UPt (Cmcm) (biaxial ε$_{∥}$ = +1.2%, (001) plane) was studied in PBEsol+SOC (remark: doubtful: a label or description may not fit the structure that was computed), where its net magnetic moment equals 0.32 μB/atom. Experimentally, unstrained UPt (CrB type, Cmcm) has a saturation moment per atom of 0.113 μB.

Within DFT-HSE06, Ca2Nb2O7 (C2/m) (+1% biaxial strain in the (001) plane) is found to have a computed band gap of 5.66 eV. When unstrained Ca2Nb2O7 (phase not stated) is measured, the band gap is 4.3 eV (powder).